Calculated properties

We ran r2SCAN on an O atom (bonded to 1 In, 2 Ga and 1 Zn; 2.84 Å from the defect) at an O vacancy holding two H (charge +2; as one H on metal and a hydroxyl; the missing O was bonded to 2 In, 1 Ga and 1 Zn; nearest metals Ga at 1.9 Å, Zn at 2.1 Å, In at 2.3 Å, In at 2.5 Å and Zn at 3.3 Å) in a-InGaZnO4 obtained at a quenching rate of 3 K ps⁻¹ (remark: not checked against measurements; a learned potential made the glass; without the cell's charged background, about 0.2 eV higher per unit of positive charge; with the core hole its sign may differ) and found that its O 1s binding energy shift in the initial-state approximation, relative to the O mean in the pristine film is 0.85 eV and its O 1s binding energy shift in the initial-state approximation, relative to the same atom without the defect is 0.20 eV.